Simulation summary

Formula & Case & Method & Remark & Result \\
\hline
pristine Ru(0001) & reaction C4H10N* + H2 → BuNH2 + H* at a full inhibitor layer of butylamine (bound by BuNH2 → C4H10N* + ½ H2; 2.5 per nm²), A = 1.57 nm², P = 10 Pa & transition-state theory on optB88-vdW//r²SCAN+rVV10 & r2SCAN+rVV10 missed its lab check on layers' densities and losses; a lower path may exist & log10 of the back-reaction rate constant in s⁻¹ at 250 °C 1.2; lg of the reactive collision probability at the surface at 250 °C -4.9 \\
clean TiN (100) facet & reaction [C4H9S]* + InMe3 → Me* + [C4H9S]InMe2 (InMe3 = trimethylindium) at a full inhibitor layer of butanethiol (bound by BuSH → C4H9S* + ½ H2; 5.6 per nm²), A = 1.78 nm², P = 10 Pa & transition-state theory on r²SCAN+rVV10 & not checked against measurements; from a constrained structure, not a true saddle; in the adsorbed product the ligand only bridges to the surface; other bonds change too; the constraint may raise the top; the reference layer relaxed to a lower form; with estimated vibrations & log10 of the back-reaction rate constant in s⁻¹ at 250 °C 8.3 \\
pristine Cu(111) & reaction C2H2N3* + H2 → triazole + H* at a full inhibitor layer of 1,2,4-triazole (bound by triazole → C2H2N3* + ½ H2; 5.4 per nm²), A = 1.48 nm², P = 10 Pa & transition-state theory on rev-vdW-DF2//r²SCAN+rVV10 & r2SCAN+rVV10 missed its lab check on layers' densities and losses; a higher saddle may lie on the way; a lower path may exist; an unconfirmed saddle; with estimated vibrations & log10 of the back-reaction rate constant in s⁻¹ at 250 °C 4.3; lg of the reactive collision probability at the surface at 250 °C -11.9 \\
pristine W(110) & reaction Hf(MeCp)2Me2 → C14H19Hf* + H* (by C-H scission; Hf(MeCp)2Me2 = dimethylbis(methylcyclopentadienyl)hafnium) at a full inhibitor layer of acetylacetone (enol) (bound by Hacac → C5H7O2* + ½ H2; 2.7 per nm²), A = 1.48 nm², P = 10 Pa & transition-state theory on optB88-vdW//r²SCAN+rVV10 & not checked against measurements; a product has no bond to the surface, and might desorb; with estimated vibrations & log10 of the back-reaction rate constant in s⁻¹ at 250 °C 3.3 \\
F-terminated amorphous HfO2 (6.7 F nm⁻²) & reaction F* + HfCl4 → Cl* + HfFCl3 at a full inhibitor layer of aniline (bound by aniline → aniline*; 3.3 per nm²), A = 1.19 nm², P = 10 Pa & transition-state theory on rev-vdW-DF2//r²SCAN+rVV10 & not checked against measurements; from a constrained structure, not a true saddle; one patch of a glass that a learned potential made; the slab has a lower form; the top may be a constrained point on the way into the layer; with estimated vibrations & log10 of the back-reaction rate constant in s⁻¹ at 250 °C 6.5; lg of the reactive collision probability at the surface at 250 °C -8.0 \\